Calculated properties

| formula | space group | case | method | result |
|---|---|---|---|---|
| TiTaC2 | #10 | -1.5% axial strain in the [001] direction | r2SCAN meta-GGA | cell length a 5.410 Å; b-axis lattice constant 3.128 Å; unit cell dimension c 7.516 Å; density ρ 9.901 g/cc; ⟨dNN⟩ 2.171 Å; shortest Ti nearest-neighbour distance 2.157 Å |
| RbKCoF5 | #12 | - | PBE+U | cell length a 13.38 Å; b-axis lattice constant 5.921 Å; unit cell dimension c 7.547 Å; conventional-cell β 118.0 degrees |
| VPt2Se6 | - | 2D slab | GGA-PBE | cell length a 3.644 Å; b-axis lattice constant 18.92 Å; ⟨dNN⟩ 2.527 Å; thickness d from the bottommost to the topmost atom 2.919 Å |
| Ca3CrMnO6 | #167 | - | PBE+U | cell length a 9.247 Å; unit cell dimension c 10.83 Å |